DFT results

Task: estimate the r2SCAN shifted to the HSE06 gap with spin–orbit coupling result for RbBiZn2Br8 (space group R-3).
Answer: calculated onset above band gap 0.03 eV, onset of direct absorption at 10 per μm 3.25 eV, direct absorption at 589 nm 0.00 per μm and efficiency of an ideal solar cell 0.5 μm thick by direct absorption 8.2 %

Q: What does r2SCAN+U+rVV10 shifted to the HSE06 gap give for TlCrBr4 (space group C2/c)?
A: The calculated onset above band gap is 0.19 eV, the onset of direct absorption at 10 per μm is 2.99 eV, the direct absorption at 589 nm is 0.00 per μm and the efficiency of an ideal solar cell 0.5 μm thick by direct absorption is 13.4 %.

Task: estimate the r2SCAN shifted to the HSE06 gap result for Sr2ZnHfS5 (space group Cmc21).
Answer: calculated onset above band gap 0.50 eV, onset of direct absorption at 10 per μm 3.78 eV, direct absorption at 589 nm 0.32 per μm and efficiency of an ideal solar cell 0.5 μm thick by direct absorption 11.8 %

Q: What does r2SCAN shifted to the HSE06 gap give for Tl2Cu3RuF12 (space group C2/m)?
A: The calculated onset above band gap is 0.09 eV, the onset of direct absorption at 10 per μm is 3.66 eV, the direct absorption at 589 nm is 0.00 per μm and the efficiency of an ideal solar cell 0.5 μm thick by direct absorption is 8.1 %.